Simulation summary

low-temperature Ag7PS6 argyrodite / r²SCAN / maximum effective transverse piezoelectric stress constant of a clamped thin film 0.36 C/m² / largest energy harvesting figure of merit e_31,f²/ε 0.92 GPa
Ag2MgTiSe4 (#82) / r²SCAN+rVV10 and r²SCAN / maximum effective transverse piezoelectric stress constant of a clamped thin film 0.36 C/m² / largest energy harvesting figure of merit e_31,f²/ε 1.4 GPa
Zn2NF (Pna21) / r²SCAN / maximum effective transverse piezoelectric stress constant of a clamped thin film 0.30 C/m² / largest energy harvesting figure of merit e_31,f²/ε 1.5 GPa
BiIn3S4 (Cc) / r²SCAN+rVV10 and r²SCAN / maximum effective transverse piezoelectric stress constant of a clamped thin film 0.72 C/m² / largest energy harvesting figure of merit e_31,f²/ε 3.0 GPa
In3(PO4)2 (I-43d) / r²SCAN / maximum effective transverse piezoelectric stress constant of a clamped thin film 1.49 C/m² / largest energy harvesting figure of merit e_31,f²/ε 9.8 GPa
Ag2CdGeTe2Se2 (#5) / r²SCAN+rVV10 and r²SCAN / maximum effective transverse piezoelectric stress constant of a clamped thin film 0.25 C/m² / largest energy harvesting figure of merit e_31,f²/ε 0.5 GPa
LiMnO4·3H2O (#186) / r²SCAN+rVV10 and r²SCAN / maximum effective transverse piezoelectric stress constant of a clamped thin film 0.08 C/m² / largest energy harvesting figure of merit e_31,f²/ε 0.11 GPa
CaLa4Si3O13 (#173) / r²SCAN / maximum effective transverse piezoelectric stress constant of a clamped thin film 0.55 C/m²
Y5AgS8 (#82) / r²SCAN / maximum effective transverse piezoelectric stress constant of a clamped thin film 0.75 C/m² / largest energy harvesting figure of merit e_31,f²/ε 2.6 GPa
ZrW2O8 (#31) / r²SCAN / maximum effective transverse piezoelectric stress constant of a clamped thin film 0.62 C/m²
Gd2Ti2O7 (Cmc21) / r²SCAN and HSE06 / maximum effective transverse piezoelectric stress constant of a clamped thin film 3.32 C/m² / largest energy harvesting figure of merit e_31,f²/ε 26.4 GPa
SnSb2Se5 (#1) / r²SCAN+rVV10 and r²SCAN / maximum effective transverse piezoelectric stress constant of a clamped thin film 0.36 C/m² / largest energy harvesting figure of merit e_31,f²/ε 1.1 GPa
Cs3Ta(O2)4 (#121) / r²SCAN / maximum effective transverse piezoelectric stress constant of a clamped thin film 0.27 C/m² / largest energy harvesting figure of merit e_31,f²/ε 0.94 GPa
CaB2N2H10 (C2) / r²SCAN+rVV10 and r²SCAN / maximum effective transverse piezoelectric stress constant of a clamped thin film 0.30 C/m² / largest energy harvesting figure of merit e_31,f²/ε 2.3 GPa
C4H5LiO6 (#4) / r²SCAN+rVV10 and r²SCAN / maximum effective transverse piezoelectric stress constant of a clamped thin film 0.19 C/m² / largest energy harvesting figure of merit e_31,f²/ε 1.0 GPa
MgGe(SO4)3 (#161) / r²SCAN / maximum effective transverse piezoelectric stress constant of a clamped thin film 0.25 C/m² / largest energy harvesting figure of merit e_31,f²/ε 1.1 GPa